HSE06+D3(BJ)//r²SCAN+rVV10 predicts that a cluster of 6 silver atoms on hydroxylated monoclinic HfO$_{2}$($\bar{1}$11) with terminal and bridging OH densities of 2.3 and 2.3 per nm² (prior to any reaction with the substrate) (remark: the same calculation in r2SCAN+rVV10 missed its lab check) has an energy difference between heaped or upright and flat-lying structures (former minus latter) of -0.24 eV.
r²SCAN+rVV10//rev-vdW-DF2 predicts that the reaction Rh(hfac)(CO)2* + H* → Rh(CO)2* + Hhfac* on Rh(111) precovered with 7.6 H per nm² (1.57 nm² cell, Hhfac: hexafluoroacetylacetone (enol), hfac: hexafluoroacetylacetonate) (remark: the same calculation in rev-vdW-DF2 missed its lab check on clean surfaces' barriers; the barrier may be too low, as DFT didn't follow the whole path; DFT didn't follow the whole path; the slab's lower magnetic state isn't used) has an E$_{a}$ relative to separately adsorbed reactants of 1.21 eV.